Calculated properties

Task: estimate the HSE06 on r²SCAN geometries result for an O atom (bonded to 1 In and 2 Ga at 1.84 to 2.24 Å) in amorphous In-Ga-Zn-O (In:Ga:Zn = 3:2:1) (pristine, quenched model 6) (remark: such values missed their lab check; a learned potential made the glass).
Answer: oxygen-17 quadrupolar coupling C_Q 5.28 MHz

Task: estimate the r²SCAN+rVV10 result for the reaction Si2H6(g) → SiH3* + SiH3* (dissociative adsorption; SiH3 goes to the Sb atom and SiH3 to the Ga atom) at two bonded surface atoms (bare Ga and bare Sb) on clean GaSb (110) (surface cell area 1.58 nm²).
Answer: transition-state Bader charge of the reacting Sb atom -0.35 e and transition-state Bader charge of the reacting Ga atom 0.47 e

Task: estimate the optB88-vdW//rev-vdW-DF2 result for CH3N(CH3)CH2CH2NCH2 adsorbed on the (100) facet of NiAl with Al as the terminating layer (remark: the same calculation in rev-vdW-DF2 missed its lab check on binding energies).
Answer: harmonic-oscillator adsorption free energy at 10 Pa, 200 °C -1.88 eV, harmonic-oscillator adsorption free energy at 10 Pa, 300 °C -1.55 eV and harmonic-oscillator adsorption free energy at 10 Pa, 400 °C -1.23 eV

Task: estimate the binary-encounter-Bethe (BEB) theory on G0W0 levels//ωB97X-D3(BJ) result for gaseous NbO(OMe) (name: methoxooxoniobium) (remark: not checked against measurements).
Answer: total electron ionization cross section at 50 eV 11.5 Å², total electron ionization cross section at 70 eV 12.2 Å², total electron ionization cross section at 100 eV 12.0 Å², total electron ionization cross section at 200 eV 9.73 Å², total electron ionization cross section at 500 eV 5.85 Å² and total electron ionization cross section at 1000 eV 3.58 Å²

Q: What does r²SCAN+rVV10 give for an O vacancy near the interface of amorphous SiO2 on monolayer MoS2 (3.2 Å into the amorphous SiO2 from interface 2, at a site bonded to 2 Si, Fermi level at the VBM of monolayer MoS2, against O2 molecules) (remark: one site in one model; not checked against measurements)?
A: The E^f (q = +1) is 7.01 eV and the E^f (q = 0) is 5.91 eV.

Q: What does HSE06 give for the Be_Ga–In_Ga center in β-gallia (charge +1, spin 1, on the Ga site with 4 O at a mean 1.84 Å and the Ga site with 6 O at a mean 2.00 Å, about C1 symmetry)?
A: The total spin-up minus spin-down population of the Be atoms is -0.01 electrons, the total spin-up minus spin-down population of the Ga atoms is -0.03 electrons, the total spin-up minus spin-down population of the In atoms is 0.00 electrons and the total spin-up minus spin-down population of the O atoms is 2.05 electrons.

Q: What does r2SCAN give for a Ga atom (neighbours O at 1.85, 1.90 and 1.92 Å; H at 1.53 Å; nearest metal Zn at 2.90 Å; 1.53 Å from the defect) at an O vacancy holding two H (charge +2; as one H on metal and a hydroxyl; the missing O was bonded to 3 Ga; nearest metals Ga at 1.6 Å, Ga at 2.6 Å, Ga at 3.0 Å, Ga at 3.3 Å and Ga at 3.3 Å) in amorphous Ga-Zn-O with Ga:Zn = 5:1 (remark: such values missed their lab check; a learned potential made the glass)?
A: The ⁷¹Ga quadrupole coupling C_Q (eQV_zz/h) is -33.6 MHz and the asymmetry parameter η of the electric field gradient tensor is 0.55.

Task: estimate the r²SCAN on r²SCAN+rVV10 geometries result for intact adsorbed Si(OEt)4 on Mo(110), with half a layer of O in threefold hollows (2×1) (coverage 0.89 per nm²) (remark: at best metastable, as a reacted form is lower).
Answer: work function Φ of the adsorbate/substrate system 3.97 eV

Task: estimate the r2SCAN result for an O atom (bonded to 1 In, 1 Ga and 2 Zn at 1.86 to 2.32 Å) in amorphous In-Ga-Zn oxide (In:Ga:Zn = 1:1:2) (defect-free, quenched sample 8) (remark: such values missed their lab check; a learned potential made the glass).
Answer: oxygen-17 quadrupolar coupling C_Q 3.82 MHz and asymmetry parameter η of the electric field gradient tensor 0.75

Q: What does HISS give for N on O's site in hexagonal La2O3 (space group P-3m1) (net spin 0 μB at charge +7 and 1 μB at charge +6, in a metastable form at charge +6) (remark: it has rearranged away from the named sites; one charge is never the lowest (negative U); an unsure charge correction)?
A: The configuration-coordinate difference ΔQ between the q = +7 and q = +6 equilibrium geometries is 5.95 amu^½ Å and the maximum ionic displacement between the +7 and +6 charge states is 0.30 Å.

Q: What does r2SCAN give for an In atom (bonded to 5 O at 2.10 to 2.19 Å) in amorphous In-Zn oxide (In:Zn = 1:3) (defect-free, quenched sample 6) (remark: such values missed their lab check, which had only other elements; a learned potential made the glass)?
A: The quadrupole coupling constant C_Q of ¹¹⁵In is 147 MHz and the asymmetry parameter η of the electric field gradient tensor is 0.83.

Task: estimate the r2SCAN result for TiAl3 (space group I4/mmm) (D022 structure, in tension along [110], other stresses relaxed) (remark: run without spin, though a magnetic state lies lower at the highest stress).
Answer: stored elastic energy at 1% elongation 1.4 meV atom⁻¹, stored elastic energy at 2.5% elongation 8.0 meV atom⁻¹, stored elastic energy at 5% elongation 29.4 meV atom⁻¹, stored elastic energy at 7.5% elongation 61.2 meV atom⁻¹, stored elastic energy at 10% elongation 100.6 meV atom⁻¹ and stored elastic energy at 12.5% elongation 145.1 meV atom⁻¹